Simulation summary

| compound | space group | functional | bulk modulus B_0 [GPa] |
|---|---|---|---|
| GaInO8Sb2 | P-1 | HSE06 | 199 |
| BrCaO | C2/m | PET-MAD-S 1.6 (machine-learned potential) | 22 |
| AgCu2Mo | Pmm2 | PBEsol | 175 |
| IrLuSi3 | I4mm | PBEsol | 143 |
| MgPt2Cd | I4/mmm | PBEsol | 155 |
| ZrV3 | Fm-3m | PET-MAD-S 1.6 (machine-learned potential) | 119 |
| F6Li2Pb | P-31m | PBEsol | 56 |
| BeS2Zn | Pmc2_1 | PET-OMAD-S+D3(BJ) (machine-learned potential) | 89 |
| Ba3La4O9 | R3 | MACE-MPA-0 (machine-learned potential) | 85 |
| AlMoW2 | P4_2/mmc | PET-OMAD-S (machine-learned potential) | 242 |